Computed values

Q: What does r²SCAN give for Hf3TaMn3Fe5 (P3m1)?
A: The maximum local magnetic moment is 2.50 μ_B, the net magnetization is 0.97 T, the abs((N_↑ − N_↓)/(N_↑ + N_↓)) at EF is 24 % and the energy gain of the FM state over the most stable alternative spin configuration is 9 meV per magnetic atom.

Task: estimate the r²SCAN result for Cs6W2O9 (Fm-3m).
Answer: magnetic moment 0.00 Bohr magnetons per atom